First-principles data

At the r2SCAN level, MnNiAl₂ in P4/mmm shows a G of 77 GPa and an E-modulus of 187 GPa.
According to r2SCAN, chalcopyrite-type LiPN₂ has a G of 107 GPa and an E-modulus of 258 GPa.
According to r2SCAN, CdCr₂Te₄ in Fd3̄m has a G of 23 GPa and an E-modulus of 60 GPa.
At the PBEsol level, Rh₄Zn₃As in P4/mmm shows a G of 79 GPa and an E-modulus of 209.6 GPa.
At the r2SCAN level, W2B in I4/m shows a G of 174 GPa and an E-modulus of 447 GPa.
According to r2SCAN, Na₂Al₂TeS₃ in Fmm2 has a G of 15 GPa and an E-modulus of 37 GPa.
According to r2SCAN+rVV10, NbTe₄ in P4/mcc has a G of 25 GPa and an E-modulus of 63 GPa.
According to r2SCAN, NdCo12B6 in R-3m has a G of 122 GPa and an E-modulus of 307 GPa.
At the r2SCAN level, Ag₂HgSnSeS₃ in Cm shows a G of 14 GPa and an E-modulus of 37.7 GPa.
According to r2SCAN, Zr₂Ni₇ in C2/m has a G of 81 GPa and an E-modulus of 213 GPa.
According to r2SCAN+U, crichtonite-type BaMn₃Ti₁₈O₃₈ has a G of 84 GPa and an E-modulus of 218 GPa.
According to r2SCAN+U+rVV10, güggenite (Cu₂MgO₃) has a G of 73 GPa and an E-modulus of 182 GPa.
According to r2SCAN+rVV10, CaZnSiO4·H2O in Cc has a G of 47 GPa and an E-modulus of 121 GPa.
At the r2SCAN+rVV10 level, (SOF₃)(AsF₆) in Pnma shows a G of 8 GPa and an E-modulus of 21 GPa.
At the r2SCAN level, NbNi₁₅Sb₄ in P4/mmm shows a G of 75 GPa and an E-modulus of 199 GPa.
According to r2SCAN, Ti₅GaSb₂ in I4/mcm has a G of 74 GPa and an E-modulus of 186 GPa.